We ran r2SCAN+rVV10 shifted to the HSE06 gap on monoclinic TlCu(SO4)(OH) [P21/m] and found that its threshold energy for direct absorption of 1 per micrometer is 4.10 eV, its computed absorption onset relative to the band gap is 0.21 eV, its threshold energy for direct absorption of 10 per micrometer is 4.97 eV, its direct-transition absorption coefficient α(589 nm) is 0.00 per μm and its ideal solar conversion efficiency of a 0.5 micron thick PV cell without phonon-assisted absorption is 0.0 %.
We ran r2SCAN on trigonal Ac2H2TeS [P-3m1] and found that its electric field gradient Vzz at Ac is 19.0 ×10²¹ V/m², its asymmetry parameter of the electric field gradient at Ac is 0.00, its electric field gradient Vzz at H is -0.33 ×10²¹ V/m², its asymmetry parameter of the electric field gradient at H is 0.00, its unsigned quadrupole coupling constant (QCC) of H is 0.023 MHz and its maximum hydrogen nuclear quadrupole resonance (NQR) frequency is 0.017 MHz.